Simulation summary

transition-state theory on rev-vdW-DF2//r2SCAN+rVV10 gives the reaction O-H* + HfCl4 → O-HfCl3* + HCl on hydroxylated SiO2(101) in the α-cristobalite phase with 4.9 single (Q³) silanol sites per nm² (surface cell area 1.63 nm², p = 10 Pa) (remark: this method missed its lab check on sticking probabilities; a higher saddle may lie on the way) an activation energy for reaction out of the adsorbed state from the Arrhenius equation at 250 °C of 0.19 eV, a log10 of the first-order rate constant for reaction of the adsorbed species, in s⁻¹, at 250 °C of 11.0, a base-10 logarithm of the reverse rate coefficient in s⁻¹ at 250 °C of 12.1 and a log10 of the reactive sticking coefficient at 250 °C of 0.0.

transition-state theory on HSE06-D3(BJ)//r2SCAN+rVV10 gives the reaction [C5H13O2Si]* + Ru(tmm)(CO)3 → [C5H13O2Si]Ru(tmm)(CO)2* + CO (Ru(tmm)(CO)3 = tricarbonyl(trimethylenemethane)ruthenium) at a full inhibitor layer of trimethoxy(propyl)silane (bound by Si(nPr)(OMe)3 + H* → SiC5H13O2* + CH4O; 2.5 per nm²) on amorphous HfO2 with 6.7 OH per nm² (1.19 nm² cell, gas at 10 Pa) (remark: not checked against measurements; one patch of a glass that a learned potential made; with estimated vibrations) an activation energy for reaction out of the adsorbed state from the Arrhenius equation at 250 °C of 1.86 eV, a log10 of the first-order rate constant for reaction of the adsorbed species, in s⁻¹, at 250 °C of -4.8, a base-10 logarithm of the reverse rate coefficient in s⁻¹ at 250 °C of 10.8 and a log10 of the reactive sticking coefficient at 250 °C of -18.5.

transition-state theory on r2SCAN+rVV10 predicts that the reaction O-H* + HfCl4 → O-HfCl3* + HCl at a full inhibitor layer of (dimethylamino)trimethylsilane (bound by SiMe3(NMe2) + H* → SiC3H9* + C2H7N; 2.0 per nm²), less one molecule per cell, on β-Si3N4(0001) surface terminated with 6.0 OH nm⁻² and 6.0 NH nm⁻² (surface cell area 1.50 nm², p = 10 Pa) (remark: not checked against measurements; from a constrained structure, not a true saddle; the slab has a lower form; with estimated vibrations) has an activation energy for reaction out of the adsorbed state from the Arrhenius equation at 250 °C of 1.53 eV, a log10 of the attempt frequency for reaction from the adsorbed state in s⁻¹ at 250 °C of 13.1, a log10 of the first-order rate constant for reaction of the adsorbed species, in s⁻¹, at 250 °C of -1.6 and a log10 of the reactive sticking coefficient at 250 °C of -2.3.

transition-state theory on r2SCAN+rVV10 predicts that the reaction AlCl3 → AlCl2* + Cl* at a full inhibitor layer of (dimethylamino)trimethylsilane (bound by SiMe3(NMe2) → SiC5H14N* + ½ H2; 2.0 per nm²) on bare W(110) slab (surface cell area 1.48 nm², p = 10 Pa) (remark: not checked against measurements; from a constrained structure, not a true saddle; the inhibitors move aside, over an unknown barrier; the top may be a constrained point on the way into the layer; with estimated vibrations) has an activation energy for reaction out of the adsorbed state from the Arrhenius equation at 250 °C of 0.78 eV, a log10 of the attempt frequency for reaction from the adsorbed state in s⁻¹ at 250 °C of 12.7, a log10 of the first-order rate constant for reaction of the adsorbed species, in s⁻¹, at 250 °C of 5.2 and a log10 of the reactive sticking coefficient at 250 °C of 0.0.